Relaxed structures from a DFT study of the reaction Ni(Me-amd)2* → Ni(CH3NC(CH3)NCH2)(Me-amd)* + H* on Ni/Si-terminated NiSi(111) precovered with 3.9 I per nm²

They can include metastable forms and reference structures, such as a clean host or a free molecule. Learned potentials proposed many of the starting structures, and made any amorphous part.

A slab (I6Ni56Si64), relaxed in rev-vdW-DF2 with the first 68 atoms held:
126
Lattice="12.7812 0 0 -2.3901 12.0786 0 0 0 27.5" pbc="T T F"
Si 12.391 1.375 6
Si 5.402 4.395 6
Si 11.195 7.415 6
Si 4.207 10.434 6
Ni 7.761 0.351 6.214
Ni 0.773 3.371 6.214
Ni 6.566 6.391 6.214
Ni -0.422 9.41 6.214
Si 2.795 2.331 6.349
Si 8.588 5.351 6.349
Si 1.6 8.37 6.349
Si 7.393 11.39 6.349
Si 8.068 2.721 6.425
Si 1.08 5.741 6.425
Si 6.873 8.76 6.425
Si -0.115 11.78 6.425
Ni 10.09 1.681 6.56
Ni 3.102 4.701 6.56
Ni 8.895 7.721 6.56
Ni 1.907 10.74 6.56
Si 5.46 0.657 6.774
Si 11.253 3.677 6.774
Si 4.265 6.697 6.774
Si 10.058 9.716 6.774
Ni 4.741 2.824 7.511
Ni 10.534 5.844 7.511
Ni 3.546 8.863 7.511
Ni 9.339 11.883 7.511
Ni 1.213 1.257 7.78
Ni 7.007 4.277 7.78
Ni 0.018 7.296 7.78
Ni 5.811 10.316 7.78
Si 7.483 0.404 8.517
Si 0.494 3.424 8.517
Si 6.288 6.443 8.517
Si -0.701 9.463 8.517
Ni 8.646 2.4 8.731
Ni 1.658 5.42 8.731
Ni 7.451 8.439 8.731
Ni 0.463 11.459 8.731
Si 10.668 1.36 8.866
Si 3.16 1.75 8.942
Si 3.68 4.379 8.866
Si 8.953 4.77 8.942
Si 9.473 7.399 8.866
Si 1.965 7.789 8.942
Si 2.485 10.419 8.866
Si 7.758 10.809 8.942
Ni 5.182 0.71 9.077
Ni 10.975 3.73 9.077
Ni 3.987 6.749 9.077
Ni 9.78 9.769 9.077
Si 6.345 2.706 9.291
Si -0.643 5.725 9.291
Si 5.15 8.745 9.291
Si -1.838 11.765 9.291
Ni -0.167 1.853 10.028
Ni 5.627 4.873 10.028
Ni -1.362 7.892 10.028
Ni 4.432 10.912 10.028
Ni 9.087 0.286 10.296
Ni 2.099 3.305 10.296
Ni 7.892 6.325 10.296
Ni 0.903 9.345 10.296
Si 8.368 2.453 11.033
Si 1.38 5.472 11.033
Si 7.173 8.492 11.033
Si 0.185 11.512 11.033
Ni 3.725 1.437 11.226
Ni 2.548 7.481 11.212
Ni 8.334 10.486 11.21
Ni 9.528 4.474 11.26
Si 5.749 0.383 11.396
Si 11.551 3.402 11.411
Si 4.032 3.821 11.443
Si 4.567 6.422 11.426
Si 9.845 6.828 11.416
Si 10.372 9.445 11.398
Si 11.017 0.78 11.484
Ni 6.04 2.733 11.535
Si 2.847 9.847 11.458
Ni -0.897 5.776 11.617
Ni 4.856 8.776 11.561
Ni -2.134 11.791 11.556
Si 1.427 1.722 11.819
Si 7.226 4.745 11.771
Si 0.265 7.767 11.791
Si 6.053 10.778 11.782
Ni 7.645 0.921 12.641
Ni 0.704 3.926 12.619
Ni -0.475 9.966 12.603
Ni 6.426 6.974 12.725
Ni 9.917 2.348 12.845
Ni 8.76 8.39 12.796
Ni 1.789 11.405 12.84
Ni 2.969 5.393 12.864
Si 3.439 1.362 13.594
Ni 4.59 3.451 13.633
Si 9.155 4.42 13.637
Ni 10.296 6.496 13.614
Si 2.281 7.477 13.576
Si 8.045 10.44 13.605
Ni 11.536 0.459 13.707
Ni 3.363 9.529 13.69
Si 6.652 2.552 13.873
Si 5.39 8.586 13.907
Si -1.671 11.447 13.947
Ni 1.091 1.643 14.043
Si 11.871 2.79 13.978
Ni 6.855 4.759 13.964
Si -0.71 5.223 14.028
Ni -0.132 7.685 13.986
Si 10.673 8.889 13.966
Ni 5.713 10.78 13.979
Si 3.696 11.817 14.042
Si 2.405 3.583 14.167
Si 4.824 5.758 14.163
Si 9.344 0.58 14.267
Si 8.136 6.693 14.277
Si 1.137 9.682 14.281
I 0.142 6.402 16.24
I 6.114 0.967 16.38
I 1.726 2.805 16.522
I 4.367 6.398 16.586
I 8.272 7.29 16.697
I 0.717 10.366 16.664
